Crystal; Space group; Case; Functional; Displacement of Li from the lattice site [Å]
4H-SiC; P63mc; Li on Si's site, 4H polytype, quasi-cubic (k) Si site, charge -3; r2SCAN; 0.01